[r²SCAN ΔSCF on HSE06 geometries] HfO2 on Si(001), O atom (bonded to 2 Si at 1.66 to 1.67 Å with an angle of 142°; 1.7 Å from the defect's centre; 0.1 Å into the amorphous HfO2 from the interface) at a Si dangling bond (backed by two Si and one O) (charge 0; spin moment 1 μB; 0.5 Å into the Si from the interface) in a stack (remark: atoms' shifts narrowly missed their lab check; one small model of the interface; the mean of any spin-split line): O 1s XPS peak shift toward higher binding energy from the average position inside the amorphous HfO₂ before the defect is introduced = 0.97 eV